DFT results

We ran r2SCAN+D3(BJ) on W4S3Se4Te (Cm) (remark: doubtful) and found that its electron effective mass is 0.44 electron masses.

We ran DFT (PBEsol) on Ga2NP (R3m) (-0.8% uniaxial strain along [0001]) and found that its mean transverse strain is 0.186 %.

When W2Mo3 (Fmmm) is calculated with r2SCAN meta-GGA, the lattice constant a is 3.157 Å, the lattice constant b is 4.466 Å, the lattice constant c is 22.35 Å, the density is 13.81 g/cm³ and the mean distance to the nearest neighbour is 2.732 Å.

When tetragonal AlCuO2 (No. 122) is calculated with SevenNet-0 (machine-learned potential), the formation energy is -1.89 eV per atom.